Calculations on Pd3Pt3In2 [Pmmm] with r2SCAN yield an unscreened Drude plasma energy of 4.84 eV, a smallest principal Drude plasma energy ħω_p of 4.37 eV, a localised surface plasmon Q factor (−ε1/ε2) for 633 nm light of 0.31, an opaque-surface solar absorptance α_sol of 36 %, a visible transmittance T_vis at a film thickness of 10 nm of 18 % and a width of the hyperbolic region of 0.00 eV.
With r²SCAN+rVV10, we obtain for Cs5Pb2S4 [C2/m] an unscreened Drude plasma energy of 1.44 eV, a smallest principal Drude plasma energy ħω_p of 0.08 eV, a lowest-energy plasmon of 1.05 eV, an interband absorption onset energy of 2.27 eV, a transparency window width above the plasmon energy of 1.23 eV and an opaque-surface solar absorptance α_sol of 79 %.